DFT results

Ag5Zn4 (#139)
functional: BEEF-vdW
density of states within about 0.2 eV of the Fermi level: 0.259 states/eV per atom

MgLi3 (#221), same cell size and shape as MgGa3
functional: HSE06 hybrid DFT
density of states within about 0.2 eV of the Fermi level: 0.355 states/eV per atom

ordered Hf1.5Zr0.5C (#6), ε_[010] = +1%, uniaxial
functional: GGA-PBEsol
density of states within about 0.2 eV of the Fermi level: 0.532 states/eV per atom
energy relative to the unstrained cell: 1.222 meV/atom
uniaxial stress, positive in tension: 2.536 GPa

Gd2NiZn3 (Pmm2)
functional: GGA-PBEsol
density of states within about 0.2 eV of the Fermi level: 0.801 states/eV per atom
spin polarisation near the Fermi level: 1.11 %
largest spin moment on one atom: 6.843 μB

Ru2PtNiN (#123), at p = 10 GPa
functional: TM
density of states within about 0.2 eV of the Fermi level: 1.189 states/eV per atom

Ag5Au2 (#139), +1% isotropic strain within the (100) plane
functional: HISS
remark: doubtful: the k-mesh, or the interpolation on it, may be too coarse
density of states within about 0.2 eV of the Fermi level: 0.182 states/eV per atom

Mg2Ta2Sc (#139)
functional: r2SCAN meta-GGA
density of states within about 0.2 eV of the Fermi level: 0.676 states/eV per atom

L12 TiCo3, -1.5% isotropic strain within the (110) plane
functional: GGA-PBEsol
remark: doubtful
density of states within about 0.2 eV of the Fermi level: 1.302 states/eV per atom
energy relative to the unstrained cell: -1.251 meV/atom

V7Co (#229)
functional: GGA-PBEsol
density of states within about 0.2 eV of the Fermi level: 1.257 states/eV per atom

TaNi2Al5 (I4/mmm), at 6 GPa
functional: HISS+SOC
density of states within about 0.2 eV of the Fermi level: 0.181 states/eV per atom

Bi2RuTiO6 (C2/m), at 16 GPa
functional: r2SCAN meta-GGA
density of states within about 0.2 eV of the Fermi level: 0.296 states/eV per atom

KZrCl3 (P63/mmc), on the lattice of KTiCl3
functional: GGA-PBEsol
remark: doubtful
density of states within about 0.2 eV of the Fermi level: 0.427 states/eV per atom

Au4Cu4Ge (#139)
functional: HSE06 hybrid DFT
density of states within about 0.2 eV of the Fermi level: 0.237 states/eV per atom

Fe6CoNi (P-6m2)
functional: r2SCAN meta-GGA
density of states within about 0.2 eV of the Fermi level: 1.050 states/eV per atom
largest spin moment on one atom: 2.778 μB

Nb2SiSe2 (#166)
functional: vdW-DF3-opt1
density of states within about 0.2 eV of the Fermi level: 0.444 states/eV per atom

Ta6ZrRu (#139)
functional: GGA-PBEsol
density of states within about 0.2 eV of the Fermi level: 0.948 states/eV per atom

face-centered cubic V
functional: GGA-PBEsol
density of states within about 0.2 eV of the Fermi level: 1.699 states/eV per atom
mean Fermi velocity: 3.512 10⁵ m/s
energy relative to the bcc structure: 261.5 meV/atom

TaRuFeTl (#216)
functional: optB88-vdW
density of states within about 0.2 eV of the Fermi level: 0.327 states/eV per atom
mean Fermi velocity: 2.109 10⁵ m/s
shear modulus (Hill average): 77.96 GPa
Young's modulus (Hill average): 207.7 GPa
elastic constant C11: 293.8 GPa
elastic constant C12: 162.4 GPa

SbBSe (#166), +4.5% isotropic strain within the (0001) plane
functional: DFT-LDA
density of states within about 0.2 eV of the Fermi level: 0.163 states/eV per atom

S (#139)
functional: OFR2
density of states within about 0.2 eV of the Fermi level: 0.335 states/eV per atom
mean Fermi velocity: 8.576 10⁵ m/s

α-Sc
functional: HSE06 hybrid DFT
density of states within about 0.2 eV of the Fermi level: 1.589 states/eV per atom
mean Fermi velocity: 2.917 10⁵ m/s

PdAuAg2In6 (P2)
functional: SCAN
remark: doubtful: the k-mesh, or the interpolation on it, may be too coarse
density of states within about 0.2 eV of the Fermi level: 0.339 states/eV per atom

Y4N3 (#166)
functional: rSCAN
density of states within about 0.2 eV of the Fermi level: 0.233 states/eV per atom

PtInSi (#129)
functional: TM
density of states within about 0.2 eV of the Fermi level: 0.315 states/eV per atom

BaPd2Sb2 (#139), ε_[100] = +3.6%, uniaxial
functional: SCAN
density of states within about 0.2 eV of the Fermi level: 0.411 states/eV per atom

LuNiSi (I41md), on the lattice of CeNiSi
functional: HISS
density of states within about 0.2 eV of the Fermi level: 0.426 states/eV per atom

PdCo2PtIn2 (#156)
functional: DFT-LDA
remark: doubtful: the cells may differ in a second way, such as a distortion that only some of them made, so their differences needn't come from the stated change
density of states within about 0.2 eV of the Fermi level: 0.977 states/eV per atom
spin polarisation near the Fermi level: -49.01 %
largest spin moment on one atom: 0.950 μB

Sc2Cd (#139)
functional: vdW-DF3-opt2
density of states within about 0.2 eV of the Fermi level: 1.609 states/eV per atom
mean Fermi velocity: 2.356 10⁵ m/s

TaVSSe3 (#156)
functional: TM
density of states within about 0.2 eV of the Fermi level: 0.520 states/eV per atom
spin polarisation near the Fermi level: 8.67 %
largest spin moment on one atom: 0.947 μB

ordered Hf0.2Ti0.8C (#166), ε_[11-20] = -1.5%, uniaxial
functional: r2SCAN meta-GGA
density of states within about 0.2 eV of the Fermi level: 0.129 states/eV per atom
energy relative to the unstrained cell: 3.698 meV/atom
uniaxial stress, positive in tension: -7.291 GPa

Ga3AsBi2 (#123)
functional: r2SCAN meta-GGA
density of states within about 0.2 eV of the Fermi level: 0.426 states/eV per atom

Pd4NiCuGa2 (#123)
functional: r2SCAN meta-GGA
density of states within about 0.2 eV of the Fermi level: 0.425 states/eV per atom